Simulation summary

Q: What does HSE03 give for a nanosheet of WSeTe (bilayer, 180° twist, Se on top of W) (remark: doubtful)?
A: The conduction band minimum below the vacuum level is 3.22 eV.

Q: What does r²SCAN+D3(BJ)+SOC give for a sheet of WSSe (remark: doubtful)?
A: The conduction band minimum below the vacuum level is 3.39 eV.

Q: What does r²SCAN+D3(BJ) give for a nanosheet of ordered InSe0.5S0.5 (remark: doubtful)?
A: The conduction band minimum below the vacuum level is 4.41 eV.

Q: What does optB88-vdW give for a nanosheet of lead dibromide (PbBr2) (bilayer, 180° twist, Br on top of Pb)?
A: The conduction band minimum below the vacuum level is 4.44 eV.

Q: What does HSE06@PBE give for a nanosheet of BeSiCS (parallel bilayer, S-on-Be stacking) (remark: doubtful)?
A: The conduction band minimum below the vacuum level is 4.41 eV.

Task: estimate the PBE+D3 result for a nanosheet of ordered In0.5Ga0.5S (bilayer, 180° twist, S on top of Ga) (remark: doubtful).
Answer: conduction band minimum below the vacuum level 4.26 eV

Q: What does LDA give for a sheet of SnSSe (two layers, turned 180°, Se over Se) (remark: doubtful)?
A: The conduction band minimum below the vacuum level is 5.66 eV.

Task: estimate the r²SCAN+D3(BJ) result for a nanosheet of BiSbTe3 (bilayer, 180° twist, Te above subsurface Te) (remark: doubtful).
Answer: conduction band minimum below the vacuum level 4.13 eV

Q: What does HSE06@PBE give for a nanosheet of indium(II) telluride (InTe)?
A: The conduction band minimum below the vacuum level is 3.53 eV.

Task: estimate the revTPSS result for a nanosheet of boron monophosphide (BP) (bilayer, 0° twist, B atop B).
Answer: conduction band minimum below the vacuum level 4.40 eV

Q: What does r²SCAN+D3(BJ)+SOC give for a sheet of PtS2 (two layers, turned 180°, S over S)?
A: The conduction band minimum below the vacuum level is 4.67 eV.

Q: What does PBE+D3(BJ) give for a nanosheet of indium(II) sulfide (InS) (bilayer, 180° twist, S on top of S)?
A: The conduction band minimum below the vacuum level is 4.64 eV.

Q: What does LDA give for a nanosheet of hafnium disulphide (HfS2) (bilayer, 180° twist, S on top of Hf) (remark: doubtful)?
A: The conduction band minimum below the vacuum level is 5.47 eV.

Task: estimate the PBE+D3(BJ) result for a nanosheet of ordered GaTe0.5Se0.5 (bilayer, 180° twist, Te on top of Ga) (remark: doubtful).
Answer: conduction band minimum below the vacuum level 4.53 eV

Q: What does RPBE give for a nanosheet of tungsten disulphide (WS2) (bilayer, 180° twist, S on top of S)?
A: The conduction band minimum below the vacuum level is 3.68 eV.

Task: estimate the LDA result for a nanosheet of SnSb2Te4 (parallel bilayer, Te-on-Sb stacking).
Answer: conduction band minimum below the vacuum level 4.55 eV

Task: estimate the PBE+D3(BJ) result for a nanosheet of ZrSSe (bilayer, 180° twist, S on top of S).
Answer: conduction band minimum below the vacuum level 5.21 eV

Task: estimate the LDA+U result for a nanosheet of cobalt(IV) oxide (CoO2).
Answer: conduction band minimum below the vacuum level 7.67 eV

Q: What does PBE+D3(BJ) give for a nanosheet of PtSSe (bilayer, 180° twist, Se on top of Se) (remark: doubtful)?
A: The conduction band minimum below the vacuum level is 5.19 eV.

Q: What does HSEsol give for a nanosheet of ordered In0.5Ga0.5Se (bilayer, 0° twist, Se atop Se) (remark: doubtful)?
A: The conduction band minimum below the vacuum level is 4.38 eV.

Q: What does HSEsol give for a nanosheet of zirconium(IV) sulfide (ZrS2) (parallel bilayer, S-on-Zr stacking)?
A: The conduction band minimum below the vacuum level is 5.30 eV.

Task: estimate the HSE06@PBE result for a sheet of MoSe2 (two layers, turned 180°, Se over Mo).
Answer: conduction band minimum below the vacuum level 3.61 eV

Task: estimate the r2SCAN result for a nanosheet of SnSb2Se2Te2 (remark: doubtful).
Answer: conduction band minimum below the vacuum level 4.71 eV

Q: What does vdW-DF-cx give for a nanosheet of ordered In0.5Ga0.5Te (parallel bilayer, Te-on-Ga stacking) (remark: doubtful)?
A: The conduction band minimum below the vacuum level is 3.95 eV.